GGA-PBEsol run on CoNi3Cu4 (space group P-4m2), platinum substituting for cobalt, on 1 of 4 sublattice sites finished: substitution energy = -0.62 eV
GGA-PBEsol run on ZrTa3Al2C2 (space group P3m1) finished: lowest optical phonon at the zone centre (negative if imaginary) = 65.08 cm⁻¹
GGA-PBEsol run on LuLi4Ag (space group P6/mmm) finished: density of states within about 0.4 eV of the Fermi level = 0.601 states/eV per atom, shear modulus (Hill average) = 10.91 GPa, Young's modulus (Hill average) = 29.27 GPa, highest zone-centre vibration of the computed cell = 397.4 cm⁻¹, Poisson's ratio (Hill average) = 0.342
GGA-PBEsol run on chromium diarsenide (space group C2/m), (100) surface, 3.8 Å thin film finished: mean distance to the nearest neighbour = 2.440 Å, distance between the film's outermost nuclei = 2.308 Å, shortest distance between two atoms = 2.435 Å
HSE06 hybrid DFT run on mullite-type Bi2Al4O9 (remark: doubtful: it includes the strain energy of another functional's geometry) finished: energy of formation = -2.55 eV per atom
r2SCAN meta-GGA run on Pb2CdSeTe2 (space group Imm2), (010) surface, 6.2 Å film finished: mean distance to the nearest neighbour = 2.882 Å, distance between the film's outermost nuclei = 4.226 Å, shortest distance between two atoms = 2.809 Å
HSE06 hybrid DFT run on LaZrAs (space group P4/nmm), (001) surface, 8.2 Å thin film finished: theoretical band gap = 0.00 eV
MACE-MPA-0 (machine-learned potential) run on Hf3CrAl3Ge2 (space group P31m), neutral Hf vacancy, 27-atom cell, from the pure elements finished: defect formation energy = 2.38 eV
HSE06 hybrid DFT run on NbVB (space group I4/mmm), neutral niobium vacancy, supercell of 30 atoms finished: density of states within about 0.4 eV of the Fermi level = 0.371 states/eV per atom
r2SCAN meta-GGA run on Fe5Pt4Pd (space group P4/mmm), (110) surface, 7.6 Å thin film finished: work function = 4.81 eV
GGA-PBEsol run on Ti2Co2Cu2GaAl (space group P-4m2), neutral titanium vacancy (site 1 of 2), 32-atom simulation cell, with respect to the elemental phases finished: defect formation energy = 1.49 eV
r2SCAN+rVV10 run on Sr3CoC3PN2 (space group Pm) finished: volume = 18.9 Å³ per atom